DFT results

crystal  system  theory  remark  C 1s binding energy shift relative to defect-free bulk in the initial-state approximation (single atom 1.2 Å from the defect centre) [eV]  initial-state C 1s core-level binding-energy shift relative to the perfect crystal (single atom 2.0 Å from the defect center, lower value of the 2 inequivalent sites at that distance) [eV]  initial-state ΔEB(C 1s) w.r.t. perfect crystal (avg. of 2 atoms at r = 2.0 Å from defect center, higher-valued of 2 site types at this r) [eV]  C 1s binding energy shift relative to defect-free bulk in the initial-state approximation (single atom 3.3 Å from the defect centre) [eV]
4H-SiC  C–Cl complex (C_Si–Cl_C), 4H host, complex of charge +3 spanning the Si site (4 C atoms 1.88–1.89 Å away) and the C site (4 Si atoms 1.88–1.90 Å away)  r²SCAN  such values missed their lab check  5.07  2.30  2.37  1.38